* Al-site P at the [1-10] symmetric tilt Σ3 (112) grain boundary in CsCl-type RhAl, substituting for Al 1.3 Å from the boundary plane, one solute atom per 0.87 nm²: r2SCAN (remark: not checked against measurements) impurity segregation energy with respect to a substitutional lattice site in bulk RhAl (negative if bound) -0.95 eV